First-principles data

* gas-phase reaction SiH2(NHtBu)2 → SiH2(NH2)(NHtBu) + Me2C=CH2: ωB97M-V//PBE0-D3(BJ) (remark: not checked against measurements) heat of reaction at 298 K (ΔH, negative if exothermic) 64.3 kJ mol⁻¹, G(products) − G(reactants) at 298 K and 1 bar 6 kJ mol⁻¹, G(products) − G(reactants) at 500 K and 1 bar -35 kJ mol⁻¹, G(products) − G(reactants) at 700 K and 1 bar -76 kJ mol⁻¹
* the gas-phase protolysis Ga(C2H5)3 + CH3OH → Ga(C2H5)2(CH3O) + C2H6: ωB97M-V//ωB97X-D3(BJ) heat of reaction ΔH at 298 K -92.5 kJ mol⁻¹, molar Gibbs energy change on reaction at 100 °C and a pressure of 1 bar -89.7 kJ mol⁻¹, molar Gibbs energy change on reaction at 200 °C and a pressure of 1 bar -88.8 kJ mol⁻¹, molar Gibbs energy change on reaction at 300 °C and a pressure of 1 bar -87.8 kJ mol⁻¹, molar Gibbs energy change on reaction at 400 °C and a pressure of 1 bar -86.7 kJ mol⁻¹
* gas-phase reaction CH3C(CH2)NCH2 → CH2CCH2 + CH2NH: ωB97M(2)//PBE0-D3(BJ) (remark: not checked against measurements) ΔH_rxn at 298 K 148.1 kJ mol⁻¹
* gas-phase reaction Si(CH3)2(N(CH3)2)2 + Si(NH2)4 → Si(CH3)2(N(CH3)2)(NHSi(NH2)3) + HN(CH3)2, second reactant: a molecular model of an amino group; surface modeled: silicon nitride: r2SCAN-D4//ωB97X-D3(BJ) (remark: not checked against measurements) heat of reaction ΔH at 298 K -16.0 kJ mol⁻¹
* oxidative addition Ru(tmm)(CO)2(g) + N2H4(g) → Ru(NH2)2(tmm)(CO)2(g), tmm: trimethylenemethane: PBE0-D3(BJ)//ωB97X-D3(BJ) (remark: the same calculation in ωB97M-V missed its lab check on transition metals' reaction enthalpies; a species has a lower, rearranged form) heat of reaction ΔH at 298 K 28.9 kJ mol⁻¹
* gas-phase reaction ZnMe(OiPr) → ZnMe(OH) + propene: CCSD(T)//PBE0-D3(BJ) (remark: not checked against measurements) heat of reaction at 298 K (ΔH, negative if exothermic) 56.0 kJ mol⁻¹
* the gas-phase reaction CH3F → CH2F + H: r2SCAN-D4//PBE0-D3(BJ) (remark: not checked against measurements) ΔH_rxn at 298 K 400.1 kJ mol⁻¹
* gas-phase reaction SiH3(OiPr) → SiH4 + Me2CO: CCSD(T)//PBE0-D3(BJ) (remark: not checked against measurements) heat of reaction at 298 K (ΔH, negative if exothermic) 134.1 kJ mol⁻¹